Simulation summary

rhombohedral PdMgSr3O6 (R-3c); r²SCAN; constant-volume specific heat (Cv, 298 K) 0.457 J/(g K)
t-aluminum fluoride; r²SCAN; constant-volume specific heat (Cv, 298 K) 0.882 J/(g K)
orthorhombic CrNaF6 (Pnma); r2SCAN+U; constant-volume specific heat (Cv, 298 K) 0.853 J/(g K)
monoclinic CaPO3 (P21/c); r²SCAN; constant-volume specific heat (Cv, 298 K) 0.726 J/(g K)
trigonal Ba3Ge6O12N2 (P-3); r²SCAN; constant-volume specific heat (Cv, 298 K) 0.400 J/(g K)
wurtzite magnesium telluride; r2SCAN+rVV10; constant-volume specific heat (Cv, 298 K) 0.308 J/(g K)
triclinic Li2Cs2GeO4 (P-1); r²SCAN; constant-volume specific heat (Cv, 298 K) 0.428 J/(g K)
orthorhombic copper niobate; r²SCAN; constant-volume specific heat (Cv, 298 K) 0.490 J/(g K)